First-principles data

TlNbO4 in C2/c by r2SCAN meta-GGA → shear modulus 40 GPa, modulus of elasticity 108 GPa
K6YZr4Se10 in P-1 by r2SCAN+rVV10 → shear modulus 25 GPa, modulus of elasticity 62 GPa
NbMoTe4 in Pmn21 by r2SCAN+D4 → shear modulus 21 GPa, modulus of elasticity 54 GPa
Hf3N4 in P21/m by r2SCAN meta-GGA → shear modulus 93 GPa, modulus of elasticity 235 GPa
NaAlS2 in R-3m by r2SCAN+rVV10 → shear modulus 46 GPa, modulus of elasticity 113 GPa
YIr2O6 in P-31m by r2SCAN meta-GGA → shear modulus 56 GPa, modulus of elasticity 152 GPa
Y2CoRu in Fm-3m by r2SCAN meta-GGA → shear modulus 47 GPa, modulus of elasticity 121 GPa
Y2AuIn in Fm-3m by r2SCAN meta-GGA → shear modulus 31 GPa, modulus of elasticity 82 GPa